Simulation summary

We ran PBEsol ΔSCF on r2SCAN+rVV10 geometries on a surface O atom (bonded to 2 Hf, and to C of the adsorbate; 0.1 Å below the adsorbate-free surface's top heavy atom) beside reacted hexafluorobutadiene (split into C4F5 (on Hf and O) and F (on Hf)) on fluorinated monoclinic HfO2(001), with 7.6 bridging F per nm² (coverage 0.95 per nm²) (remark: its lab check passed, but had no case like this; one of several forms of this termination; the surface is metastable, as it has a lower form; other products may be lower) and found that its E_B(O 1s) (adsorbate-free surface E_vac = 0, calibrated to one experimental line) is 538.27 eV and its O 1s core-level shift with respect to the substrate line is 1.76 eV.